## polar orthorhombic (Pca21) ZrO₂ with Gd on 6.25% of the cation sites and compensating vacancies on 1.56% of the O sites, +2% biaxially strained (111) film, disorder represented by a single Zr₃₀Gd₂O₆₃ SQS, concerted polarization flip along the tetragonal pathway
r2SCAN+rVV10 results
remark: the tetragonal structure is distorted; 4f levels left out
saddle-point volume per cation site: 35.00 Å3
calculated electronic band gap (at the transition state): 4.1 eV

## AlN in the flat-layer P6_3/mmc-type hexagonal structure (planarity imposed), with Ca on 12.5% and Ge on 12.5% of cation sites, fully relaxed Al₃₆Ca₆Ge₆N₄₈ supercell, one special quasi-random structure
r2SCAN+rVV10 results
cell volume normalised by the number of cation sites: 21.14 Å3
c/a: 1.269

## tetragonal polymorph of Hf₀.₅Zr₀.₅O₂ (P42/nmc) with titanium replacing 6.25% of the host cations, εxx = εyy = 0% referred to the polar phase's (111) plane, this phase's own lowest-energy orientation, one SQS realization, Hf₁₅Zr₁₅Ti₂O₆₄
r2SCAN+rVV10 results
cell volume normalised by the number of cation sites: 33.39 Å3
half the trace of the in-plane stress tensor (tensile positive): 0.3 GPa

## polar orthorhombic (Pca21) Hf₀.₂₅Zr₀.₇₅O₂ with Y on 12.5% of the cation sites and compensating vacancies on 3.12% of the O sites, fully relaxed Zr₂₁Hf₇Y₄O₆₂ supercell, one special quasi-random structure
r2SCAN+rVV10 results
remark: a more distorted form of the stress-free polar phase is lower
cell volume normalised by the number of cation sites: 34.39 Å3
mean displacement of the anions along the polar axis from the cubic fluorite positions: 0.232 Å

## monoclinic (P21/c) ZrO2 with Be on 3.12% of the cation sites and compensating vacancies on 1.56% of the O sites, clamped to the polar phase's (111) plane at 0% biaxial strain, in its own lowest orientation, one quasi-random Zr31BeO63 cell
r2SCAN+rVV10 results
remark: the monoclinic phase is strongly distorted
cell volume normalised by the number of cation sites: 35.39 Å3
half the trace of the in-plane stress tensor (tensile positive): 3.9 GPa

## tetragonal HfO₂ (P42/nmc) whose cation sites are 6.25% Y and 3.12% Si and whose O sites are 1.56% vacant for charge compensation, fully relaxed Hf₂₉Y₂SiO₆₃ supercell, one special quasi-random structure
r2SCAN+rVV10 results
cell volume normalised by the number of cation sites: 32.99 Å3

## polar orthorhombic (Pca21) HfO2 with Ca on 3.12% of the cation sites and compensating vacancies on 1.56% of the O sites, (111) film at -3% biaxial strain, one quasi-random Hf31CaO63 cell, uniform polarization reversal through the tetragonal structure
r2SCAN+rVV10 results
remark: the tetragonal structure is no minimum here, so the path may pass by others
saddle-point volume per cation site: 32.76 Å3
calculated electronic band gap (at the transition state): 4.2 eV

## polar orthorhombic (Pca21) ZrO₂ with Ba on 3.12% of the cation sites and compensating vacancies on 1.56% of the O sites, (111) thin film, in-plane biaxial strain +3%, one Zr₃₁BaO₆₃ quasirandom supercell, homogeneous ferroelectric switching along the polar/spacer layer-exchange path
r2SCAN+rVV10 results
remark: the band's highest image may be no saddle
saddle-point volume per cation site: 35.10 Å3
calculated electronic band gap (at the transition state): 4.2 eV

## lutetium-doped wurtzite GaN (16.7% of cation sites), (0001) epitaxial film, -2% biaxial strain, alloy modeled by one Ga₄₀Lu₈N₄₈ SQS, polarization reversal of 48 formula units along the lowest path found without constraints
r2SCAN+rVV10 results
saddle-point volume per cation site: 24.10 Å3
saddle-point c/a ratio: 1.699
calculated electronic band gap (at the transition state): 2.4 eV

## Al-doped, O-deficient Pca2_1 HfO₂ with Al on 6.25% of cation sites and O vacancies on 1.56% (charge-compensating) plus 1.56% (uncompensated) of the O sites, unstressed, one Hf₃₀Al₂O₆₂ SQS, uniform polarization inversion, SA-type oxygen displacement across the cation planes, Pbcm structure on the path
r2SCAN+rVV10 results
saddle-point volume per cation site: 31.95 Å3
calculated electronic band gap (at the transition state): 1.6 eV

## polar orthorhombic (Pca21) Hf₀.₅Zr₀.₅O₂ with Al on 6.25% of the cation sites and compensating vacancies on 1.56% of the O sites, -1% biaxially strained (001) film, disorder represented by a single Hf₁₅Zr₁₅Al₂O₆₃ SQS, concerted polarization flip along the tetragonal pathway
r2SCAN+rVV10 results
remark: the tetragonal structure is distorted
saddle-point volume per cation site: 32.84 Å3
calculated electronic band gap (at the transition state): 4.1 eV

## selenium-substituted ZnO in the wurtzite structure at an anion-site concentration of 8.33%, no external stress, supercell composition Zn₄₈O₄₄Se₄
r2SCAN+rVV10 results
cell volume normalised by the number of cation sites: 24.72 Å3
c/a: 1.614
u_avg (wurtzite internal parameter): 0.3789

## rock-salt Al₀.₆₇Sc₀.₃₃N with 6.25% Ge substitution and 2.08% compensating cation vacancies (both per cation site), fully relaxed Al₂₈Sc₁₆Ge₃N₄₈ supercell, one special quasi-random structure
r2SCAN+rVV10 results
cell volume normalised by the number of cation sites: 18.79 Å3

## layered hexagonal (held flat) AlN with Lu on 33.3% of the cation sites, clamped to the wurtzite phase's (0001) plane at -2% biaxial strain, one quasi-random Al32Lu16N48 cell
r2SCAN+rVV10 results
cell volume normalised by the number of cation sites: 22.31 Å3
c/a: 1.508
half the trace of the in-plane stress tensor (tensile positive): -32.6 GPa

## polar orthorhombic (Pca21) ZrO₂ with Co on 6.25% of the cation sites and compensating vacancies on 3.12% of the O sites, fully relaxed, one Zr₃₀Co₂O₆₂ SQS, uniform switching through the tetragonal P4_2/nmc structure
r2SCAN+rVV10 results
saddle-point volume per cation site: 33.78 Å3
calculated electronic band gap (at the transition state): 2.2 eV

## tetragonal polymorph of ZrO₂ (P42/nmc) with germanium replacing 6.25% of the host cations, εxx = εyy = -1% referred to the polar phase's (111) plane, this phase's own lowest-energy orientation, one SQS realization, Zr₃₀Ge₂O₆₄
r2SCAN+rVV10 results
cell volume normalised by the number of cation sites: 33.52 Å3
half the trace of the in-plane stress tensor (tensile positive): -0.6 GPa